Computed values

With r²SCAN, we obtain for tetragonal La2MgIr5B2 in P4/mbm, #127 an imaginary part of the dielectric constant due to interband transitions at 3 eV of 13 and an imaginary part of the dielectric constant due to interband transitions at 5 eV of 12.

With r2SCAN+U, we obtain for triclinic MgCrV(PO4)2(OH)2 in P-1, #2 a m_e*[010] of 1.4 m0.

Calculations on monoclinic Ca3AuSn3 in C2/m, #12 with r²SCAN yield a density of states at the Fermi level with spin-orbit coupling of 0.24 per eV per atom.

Calculations on tetragonal PtGaSi in P4/nmm, #129 with r²SCAN yield an electronic density of states at the Fermi level N(E_F) of 0.33 per eV per atom.

Calculations on the Mössbauer signal from 121Sb nuclei in tetragonal UPdSb2 in P4/nmm, #129 with r²SCAN yield an average isomer shift relative to InSb of 0.13 mm/s.

Calculations on trigonal PdAuSn2 in P-3m1, #164 with r²SCAN yield a volume-normalized absorption cross section of a small nanosphere in water (400–700 nm) of 16 μm²/μm³ and a volume-normalized absorption cross section of a small nanosphere in water (700–1350 nm) of 3.9 μm²/μm³.

Calculations on SrCaAuP in F-43m with r²SCAN yield a shear elastic modulus of 26.9 GPa, a modulus of elasticity of 69.1 GPa, a ν of 0.28, a crystallographic density D_x of 6.00 g/cc, a bulk modulus (K) of 53.5 GPa and a universal anisotropy index A^U of 1.6.

With r2SCAN+rVV10, we obtain for orthorhombic Sr2ZnP in Amm2, #38 a ρλ figure of merit along the worst transport axis of 174 ×10⁻¹⁶ Ω m².

Calculations on orthorhombic Ca3Pd3Ga8 in Immm, #71 with r²SCAN yield an average Bader volume per Ca atom of 13.6 Å^3, an average Bader volume per Pd atom of 21.2 Å^3 and an average Bader volume per Ga atom of 19.5 Å^3.

With r²SCAN, we obtain for Zr5Rh in P4/mmm an elastic stiffness constant C11 of 180 GPa, an elastic stiffness constant C12 of 76.8 GPa, an elastic stiffness constant C13 of 87.5 GPa, an elastic stiffness constant C33 of 125 GPa, an elastic stiffness constant C44 of 58.7 GPa and an elastic stiffness constant C66 of 33.8 GPa.

With r2SCAN+U, we obtain for monoclinic Cr4Zr3NbF24 in Pm, #6 an average Bader charge of Cr of 1.67 e, an average Bader charge of Zr of 2.89 e, an average Bader charge of Nb of 2.73 e and an average Bader charge of F of -0.75 e.

Calculations on CdPa4O10 in I4/m with r²SCAN yield a modulus of the Pa atomic spin moment with SO coupling of 0.26 μ_B and a total spin magnetic moment with spin-orbit coupling of 1.33 μB per formula unit.

With r²SCAN, we obtain for In5Bi in C2/m a volume-normalized absorption cross section of a small nanosphere in water (400–700 nm) of 6.1 μm²/μm³ and a volume-normalized absorption cross section of a small nanosphere in water (700–1350 nm) of 1.9 μm²/μm³.

With r2SCAN+U, we obtain for orthorhombic MnAmO3 in Pnma, #62 an electronic density of states at the Fermi level N(E_F) of 0.066 per eV per atom.

Calculations on Fe13Ti7O30 in P1 with HSE yield a calculated lowest direct bandgap of 1.26 eV.

Calculations on Ca3TeO6 in R-3 with r²SCAN yield a ∂E_g/∂p of 58.0 meV/GPa, a calculated bandgap volume deformation potential α_V of -6.46 eV, a calculated dE_g^dir/d ln V of -7.30 eV and a bulk modulus (K) of 111 GPa.

With r2SCAN+U, we obtain for triclinic MgSc2VO6 in P1, #1 a local magnetic moment on V of 0.76 μ_B.

With r²SCAN, we obtain for hexagonal Mg2IrGa in P63/mmc, #194 a number of electrons in occupied 5d states per Ir atom of 8.5, a mean energy of the filled iridium 5d states measured from the Fermi level of -2.61 eV, a number of electrons in occupied 4s states per Ga atom of 1.4, a mean energy of the filled gallium 4s states measured from the Fermi level of -6.84 eV, a number of electrons in occupied 4p states per Ga atom of 2.8 and a mean energy of the filled gallium 4p states measured from the Fermi level of -3.26 eV.

With r²SCAN, we obtain for orthorhombic NbCoAs in Pnma, #62 an electronic density of states at the Fermi level N(E_F) of 0.40 per eV per atom.

With r²SCAN, we obtain for tetragonal TiWZn in P4/nmm, #129 an electronic density of states at the Fermi level N(E_F) of 0.68 per eV per atom.

Calculations on monoclinic TiNb6In2 in C2/m, #12 with r²SCAN yield an average Bader charge of Ti of 1.01 e, an average Bader charge of Nb of 0.04 e and an average Bader charge of In of -0.63 e.

Calculations on rhombohedral Na2Zn3Cl8 in R-3m, #166 with r²SCAN yield a calculated lowest direct bandgap of 4.71 eV.

With r²SCAN, we obtain for trigonal EuMn2As2 in P-3m1, #164 a saturation magnetization of 0.73 T and a degree of spin polarisation at the Fermi energy of 80 %.

With r2SCAN+U+rVV10, we obtain for tetragonal Cs2CuMnCl6 in P4/nmm, #129 a saturation magnetization of 0.18 T.

With r2SCAN+rVV10, we obtain for tetragonal Ca4PuSe5 in I4/mmm, #139 an average Bader charge of Ca of 1.49 e, an average Bader charge of Pu of 1.44 e and an average Bader charge of Se of -1.48 e.

Calculations on tetragonal Ni4In in I4/m, #87 with r²SCAN yield a modulus of the indium nuclear quadrupole coupling e²Qq/h of 13.8 MHz and a frequency of the uppermost In NQR line of 2.29 MHz.

Calculations on orthorhombic magnesium hydroxide fluoride in Pnma, #62 with r²SCAN yield an electron effective mass m_n* (density of states) of 0.49 m0, a N_c at room temperature of 8.6e+18 cm^-3, an E_CB2 − E_CB1 of 1.52 eV, an effective mass of holes of 2.2 m0, a valence band DOS mass of 5.7 m0 and an effective density of states in the valence band at room temperature of 3.4e+20 cm^-3.

With r2SCAN+rVV10, we obtain for tetragonal SrLa2Te4 in I-42d, #122 a V_zz(Sr) of 2.24 ×10²¹ V/m², an EFG asymmetry (Sr) of 0.00, a modulus of the strontium nuclear quadrupole coupling e²Qq/h of 16.5 MHz, a frequency of the uppermost Sr NQR line of 2.75 MHz, a V_zz(La) of 5.11 ×10²¹ V/m² and an EFG asymmetry (La) of 0.45.

Calculations on monoclinic CaRh3O6 in P21/m, #11 with r²SCAN yield an electron m* at 5° relative to the c axis of 8.9 m0 and a m_e*[010] of 15 m0.

With r2SCAN shifted to the HSE06 gap + spin-orbit coupling, we obtain for rhombohedral ordered KI0.5Br0.5 in R-3m, #166 a refractive index extrapolated to infinite wavelength of 1.68, an electronic part of the relative permittivity (ε_el) of 2.81, a real part of the complex refractive index at 589 nm of 1.71, a long-wavelength birefringence of 0.003, an optical birefringence at 589 nm of 0.003 and an Abbe number of 30.

With r²SCAN, we obtain for VNi4Ga3 in P4/mmm an average on-site plus induced spin moment μ_s per V of 2.12 μ_B.

Calculations on tetragonal La3Pd7Ga2 in I4/mmm, #139 with r²SCAN yield an orbital-resolved DOS at E_F for La 5d (eV⁻¹ per La atom) of 0.61, an orbital-resolved DOS at E_F for La 4f (eV⁻¹ per La atom) of 0.048, an orbital-resolved DOS at E_F for Pd 4d (eV⁻¹ per Pd atom) of 0.18, an orbital-resolved DOS at E_F for Ga 4s (eV⁻¹ per Ga atom) of 0.040 and an orbital-resolved DOS at E_F for Ga 4p (eV⁻¹ per Ga atom) of 0.42.